Calculated properties

Compound  Space group  System  Theory  Remark  Result
Al(N(CH3)2)3 adsorbed on Al/Ni-terminated NiAl(110) precovered with 2.4 acac per nm²  -  1.64 nm² cell, acac: acetylacetonate  RPBE//rev-vdW-DF2  the same calculation in rev-vdW-DF2 missed its lab check on clean surfaces  E$_{ads}$ (negative if bound) 3.83 eV; change in adsorption energy relative to the clean surface (positive = weaker binding) 4.58 eV
monoclinic HfO2  P21/c  F on O's site next to Ti on Hf's site, charge 0, spin 1/2, on the O site with 3 Hf at a mean 2.08 Å, about C1 symmetry, nucleus: O with 1 Ti at 2.12 Å and 3 Hf at 2.12 to 2.22 Å, 2.12 Å from the atom with the most spin  HSE06  -  ¹⁷O A-tensor eigenvalue of smallest magnitude -0.68 MHz; oxygen-17 hyperfine interaction tensor eigenvalue with the middle absolute value 3.23 MHz; principal component of A(¹⁷O) with the largest absolute value 4.24 MHz; core-polarisation term of the isotropic ¹⁷O HFCC -0.10 MHz
non-crystalline In–Ga–Zn oxide with [In]:[Ga]:[Zn] = 5:1:6  -  In atom (bonded to 5 O; 3.37 Å from the defect) at interstitial H (charge -1; as H on metal; nearest metals Zn at 1.7 Å, Zn at 1.8 Å, Zn at 2.9 Å, Zn at 2.9 Å and In at 3.1 Å)  r²SCAN  not checked against measurements; a learned potential made the glass; usually not the lowest form at this charge; without the cell's charged background, about 0.2 eV higher per unit of positive charge; with the core hole its sign may differ  initial-state chemical shift of the In 1s binding energy from its mean in the defect-free film 0.07 eV; initial-state In 1s core-level shift (CLS) from the same atom's binding energy in the pristine structure 0.17 eV
aqueous conversion of [Fe(C2H3O2)3(H2O)3] (octahedral, sextet, ligand bound by 3 carboxyl O) to [Fe(C2H3O2)3(H2O)] (pentagonal bipyramidal, sextet, ligand bound by 6 carboxyl O)  -  balanced by liquid water; ligand, in any protonation state: acetate  ωB97M-V/SMD//B3LYP-D4 with 12 explicit outer waters and a learned potential's vibrations  not checked against measurements; unsure by about 10 kJ/mol  standard-state Gibbs free energy change (25 °C) 17.0 kJ mol⁻¹